First-principles data

gas-phase protolysis Co(acac)2 + H2O2 → Co(acac)(OOH) + Hacac, Hacac: acetylacetone (enol), acac: acetylacetonate | ωB97X-D3(BJ) | Δ_rS(298 K, 1 bar): 40.0 J/(mol K) | zero-point vibrational energy contribution to the heat of reaction: 0.9 kJ mol⁻¹
gas-phase protolysis Ru(Me-amd)2(CO)2 + CH3OH → Ru(Me-amd)(CH3O)(CO)2 + HMe-amd, HMe-amd: N,N'-dimethylacetamidine, Me-amd: N,N'-dimethylacetamidinate | ωB97X-D3(BJ) (ωB97X-V for some structures) | Δ_rS(298 K, 1 bar): 31.8 J/(mol K) | zero-point vibrational energy contribution to the heat of reaction: 0.9 kJ mol⁻¹
formation of Mo(SiF2I)I3 from MoI4 and SiF2 via gas-phase insertion | ωB97X-D3(BJ) | Δ_rS(298 K, 1 bar): -160.4 J/(mol K) | zero-point vibrational energy contribution to the heat of reaction: 7.1 kJ mol⁻¹
gas-phase protolysis Ti(N(CH3)2)4 + CH3CH(CH3)OH → Ti(CH3CH(CH3)O)(N(CH3)2)3 + HN(CH3)2 | ωB97X-D3(BJ) | Δ_rS(298 K, 1 bar): 1.8 J/(mol K) | zero-point vibrational energy contribution to the heat of reaction: 3.3 kJ mol⁻¹
gas-phase CuI + (CH3)2NNH2 ⟶ Cu(CH3N(CH3)NH) + HI | ωB97X-D3(BJ) | Δ_rS(298 K, 1 bar): -9.4 J/(mol K) | zero-point vibrational energy contribution to the heat of reaction: -17.4 kJ mol⁻¹
MoF6 + PH3 → Mo(PH2)F5 + HF (gas-phase protonolysis) | ωB97X-D3(BJ) | Δ_rS(298 K, 1 bar): 14.1 J/(mol K) | zero-point vibrational energy contribution to the heat of reaction: 3.5 kJ mol⁻¹
gas-phase metathesis of WBr5 with SiH3N(CH3)2 to form W(N(CH3)2)Br4 and SiH3Br | ωB97X-D3(BJ) | Δ_rS(298 K, 1 bar): -7.2 J/(mol K) | zero-point vibrational energy contribution to the heat of reaction: -0.1 kJ mol⁻¹
CoCl2 + HCOOH → Co(HCOO)Cl + HCl (gas-phase protonolysis) | ωB97X-D3(BJ) | Δ_rS(298 K, 1 bar): -10.5 J/(mol K) | zero-point vibrational energy contribution to the heat of reaction: -12.0 kJ mol⁻¹